Computed values

compound	symmetry	method	interband ε2 (3 eV)	interband ε2 (5 eV)
Bi3 Te1	Pmm2, no. 25	r²SCAN+rVV10	3.2	0.86
Ce1 N3 Ta1 Zr1	P21/m, no. 11	r2SCAN	7.8	7.7